MgHf2C in R3m / DFT (r2SCAN) / phonon-induced electrical resistivity parallel to the basal plane at 300 K: 19.21 micro-ohm cm / 300 K lattice-scattering resistivity along c: 60.25 micro-ohm cm / λ_e-ph: 0.324 / electron MFP at 300 K: 6.724 nm
YAu2Si2 in I4/mmm / DFT-PBEsol / phonon-induced electrical resistivity parallel to the basal plane at 300 K: 17.51 micro-ohm cm / 300 K lattice-scattering resistivity along c: 15.90 micro-ohm cm / λ_e-ph: 0.359 / electron MFP at 300 K: 10.38 nm